According to PBEsol, the (010) surface of TiIrO4 (Cmmm) (12.9 Å film) has a WF of 5.83 eV.